Simulation summary

| compound | space group | measured | theory | result |
|---|---|---|---|---|
| Sc3InSe6 | C222, #21 | - | r2SCAN+rVV10 | density 4.93 g/cm³; cohesive energy 4.77 eV/atom |
| CeMnCl6 | P2/c | - | r2SCAN+U | density 3.14 g/cm³; energy above competing phases 66 meV/atom |
| YMoSbO7 | P-1, #2 | - | r2SCAN+rVV10 | density 5.80 g/cm³; energy above competing phases -9 meV/atom; cohesive energy 5.77 eV/atom |
| SnWO3 | P-1, #2 | - | r2SCAN+rVV10 | density 7.59 g/cm³; energy above competing phases 108 meV/atom; cohesive energy 5.88 eV/atom |
| Nb2V5MnSiB4 | P4/mcc, #124 | - | r²SCAN | density 6.48 g/cm³; energy above competing phases 48 meV/atom; cohesive energy 6.01 eV/atom; states at Fermi level 0.28 per eV per atom |
| CuFeHf2O6 | P-1, #2 | - | r2SCAN+U | density 7.78 g/cm³; energy above competing phases 77 meV/atom |
| Hf2Nb2Fe7Rh | R3m | - | r²SCAN | density 10.00 g/cm³; energy above competing phases 46 meV/atom; cohesive energy 5.50 eV/atom; states at Fermi level 0.66 per eV per atom |
| Cu3Be | Fm-3m | - | r²SCAN | density 7.77 g/cm³; energy above competing phases 62 meV/atom; cohesive energy 3.87 eV/atom; states at Fermi level 0.28 per eV per atom |
| MgNi3S4 | R-3m, #166 | - | r²SCAN | density 4.56 g/cm³; energy above competing phases 45 meV/atom; cohesive energy 4.17 eV/atom |
| Ta6Mn23 | Fm-3m, #225 | - | r²SCAN | density 9.59 g/cm³; energy above competing phases 99 meV/atom; cohesive energy 4.16 eV/atom; states at Fermi level 0.58 per eV per atom |
| PmP2O6Br | P43212, #96 | - | r²SCAN | density 3.54 g/cm³; energy above competing phases 9 meV/atom |
| FeMoO4 | P2/c, #13 | FeMoO4 (β (MnMoO4 type, monoclinic), C2/m): density 4.368 g/cm³ (X-ray density) | r2SCAN+U | density 5.37 g/cm³; energy above competing phases 8 meV/atom |
| MnFe6 | P-6m2, #187 | - | r²SCAN | density 7.45 g/cm³; energy above competing phases 145 meV/atom; cohesive energy 4.31 eV/atom; states at Fermi level 0.48 per eV per atom |
| AuInMoS4 | P2, #3 | - | r2SCAN+rVV10 | density 5.76 g/cm³; energy above competing phases 72 meV/atom; cohesive energy 4.18 eV/atom |
| Ti2NiGe2 | I-42d, #122 | - | r²SCAN | density 6.13 g/cm³; energy above competing phases 172 meV/atom; cohesive energy 4.90 eV/atom; states at Fermi level 0.26 per eV per atom |
| V3Mn2C2 | I4/mmm, #139 | - | r²SCAN | density 6.22 g/cm³; energy above competing phases 51 meV/atom; cohesive energy 5.51 eV/atom; states at Fermi level 0.46 per eV per atom |